Calculated properties

NaCo2InF8 (Cmmm) by r2SCAN+U → net magnetization 0.0 μ_B/atom
Ca2Cu2US5 (C2/m) by r2SCAN → net magnetization 0.2 μ_B/atom
tetragonal Mn$_{2}$Pt$_{9}$Ag (P4/mmm) by r2SCAN → net magnetization 0.0 μ_B/atom
rhombohedral ScMg$_{4}$ (R$\bar{3}$m) by r2SCAN → net magnetization 0.0 μ_B/atom
cubic Na$_{6}$PdF$_{8}$ (Fm$\bar{3}$m) by r2SCAN → net magnetization 0.0 μ_B/atom
trigonal Rb$_{3}$Cu$_{2}$CdCl$_{9}$ (P$\bar{3}$m1) by r2SCAN+rVV10 → net magnetization 0.0 μ_B/atom
trigonal KCoTc$_{2}$O$_{8}$ (P$\bar{3}$) by r2SCAN+U → net magnetization 0.2 μ_B/atom
tetragonal MoMn$_{2}$Ni$_{9}$ (P4/mmm) by r2SCAN → net magnetization 0.0 μ_B/atom
CaMnCoAs2 (Cm) by r2SCAN → net magnetization 0.0 μ_B/atom
triclinic BaCr(BO$_{3}$)$_{2}$ (P$\bar{1}$) by r2SCAN+U → net magnetization 0.2 μ_B/atom
Ir2CoGa (P4/mmm) by r2SCAN → net magnetization 0.8 μ_B/atom
rhombohedral Fe$_{3}$V$_{2}$Sb(PO$_{4}$)$_{6}$ (R3) by r2SCAN+U → net magnetization 0.1 μ_B/atom
triclinic Cu$_{2}$TiV$_{3}$(PO$_{4}$)$_{6}$ (P1) by r2SCAN+U → net magnetization 0.1 μ_B/atom
elpasolite Cs$_{2}$NaCeF$_{6}$ by r2SCAN+U → net magnetization 0.1 μ_B/atom
monoclinic Na$_{3}$Mg$_{2}$FeO$_{6}$ (C2/m) by r2SCAN+U → net magnetization 0.2 μ_B/atom
monoclinic HgIn$_{2}$PaBr$_{6}$ (C2) by r2SCAN+rVV10 → net magnetization 0.1 μ_B/atom
NbV2Se2S4 (P3m1) by r2SCAN+rVV10 → net magnetization 0.1 μ_B/atom
monoclinic SrCuOsO$_{5}$ (C2/c) by r2SCAN → net magnetization 0.1 μ_B/atom
MgCoAs2O7 (P21/c) by r2SCAN+U → net magnetization 0.0 μ_B/atom
rhombohedral Ba$_{4}$ScIr$_{3}$O$_{12}$ (R$\bar{3}$m) by r2SCAN → net magnetization 0.0 μ_B/atom
Tl3La2US6 (C2/m) by r2SCAN+rVV10 → net magnetization 0.0 μ_B/atom
tetragonal CaLa$_{6}$Y (P4/mmm) by r2SCAN → net magnetization 0.0 μ_B/atom
cubic NiRhCuSn (F$\bar{4}$3m) by r2SCAN → net magnetization 0.0 μ_B/atom
cubic BaCa$_{3}$Au (Pm$\bar{3}$m) by r2SCAN → net magnetization 0.1 μ_B/atom
rhombohedral CaNiSc$_{4}$O$_{8}$ (R3m) by r2SCAN+U → net magnetization 0.0 μ_B/atom
tetragonal BaRhZnIn$_{2}$ (P4/mmm) by r2SCAN → net magnetization 0.1 μ_B/atom
rhombohedral KPuTeS (R3m) by r2SCAN+rVV10 → net magnetization 1.2 μ_B/atom
Ni4Pt3Zn (Pmma) by r2SCAN → net magnetization 0.4 μ_B/atom
La2Mn2O3Se2 (I4/mmm) by r2SCAN → net magnetization 0.0 μ_B/atom
rhombohedral La$_{7}$BCl$_{12}$ (R$\bar{3}$) by r2SCAN+rVV10 → net magnetization 0.1 μ_B/atom
orthorhombic Sc$_{2}$ZrCu$_{3}$ (Cmmm) by r2SCAN → net magnetization 0.0 μ_B/atom
hexagonal Hf$_{2}$V$_{3}$Fe (P6$_{3}$/mmc) by r2SCAN → net magnetization 0.0 μ_B/atom